Mg2OsH6 (R-3), gap: HSE06, wavelength: 532, thickness: 500; PBE with spin-orbit coupling, by independent particles and with the shift to HSE06's gap; ε_∞ (IPA+SOC): 5.01